DFT results

Al3InSb4 (P-43m) by r²SCAN+D3(BJ) -> mean atomic volume 30.4 Å³/atom